Simulation summary

Crystal & System & Method & Remark & Infrared intensity (per cell, field normal to the surface) [km/mol] \\
\hline
β-Si3N4(0001) with 6.0 NH2 and 6.0 NH per nm² & band of the rock of CH3 bonded to N (the 3rd highest in wavenumber of 3 such; 4 modes per cell) at the reacting site before the step N-Hf(NH2)(NMe2)2* + NH3 → N-Hf(NH2)2(NMe2)* + HNMe2 (earlier: Hf(NMe2)4 binds at N-H and loses NMe2 as HNMe2, then NH3 replaces the grafted group's NMe2 with NH2, releasing HNMe2), 1.5 nm² cell & r²SCAN+rVV10 & not checked against measurements & 1.7 \\
(101) surface of α-cristobalite SiO₂ with 4.9 Q³ silanols/nm² & band of the bend of OH bonded to Si (the higher in wavenumber of 2 such; one mode per cell) at the reacting site before the step Hf-O-H* + ZnEt2 → Hf-O-ZnEt* + C2H6 (earlier: HfCl4 binds at O-H and loses Cl as HCl, then H2O replaces the grafted group's Cl with OH, releasing HCl (three times)), simulation cell of 1.6 nm² & rev-vdW-DF2 & not checked against measurements & 26 \\